We ran PBEsol on orthorhombic AuLaO2 [Pnnm] ((010) biaxial strain, ε = +1%) (remark: doubtful) and found that its hole mass (harmonic mean over directions) is 0.984 m_e.
We ran r²SCAN on rhombohedral BeHgSe4Zn2 [R3m] (+2% uniaxial deformation along [0001]) and found that its computed band gap is 0.68 eV.
When WC-type NNb [P-6m2] (shear strain of +3% between the [0001] and [11-20] directions) is calculated with HSE06, the density of states within about 0.2 eV of the Fermi level is 0.027 states/eV per atom.
When rhombohedral In2SSe [R3m] is calculated with HSE06@PBE, the computed smallest direct gap is 1.233 eV.